We ran transition-state theory on HSE06-D3(BJ)//r²SCAN+rVV10 on the reaction SnH2* → SnH* + H* (decomposition of an adsorbed fragment; the group's H moves to a surface Si atom that is two bonds from its site) bridging the two atoms of one dimer (Si and Si) on Si(001) 2×1 surface without co-adsorbates (surface supercell of 2.36 nm²) (remark: r2SCAN+rVV10 missed its lab check on barriers; the path was followed in a higher electronic state) and found that its log10 of the rate coefficient for crossing the barrier, in s⁻¹, at 400 °C is 8.5, its log10 of the rate coefficient for crossing the barrier, in s⁻¹, at 600 °C is 9.5, its log10 of the rate coefficient for crossing the barrier, in s⁻¹, at 800 °C is 10.1 and its log10 of the rate coefficient for crossing the barrier, in s⁻¹, at 1000 °C is 10.5.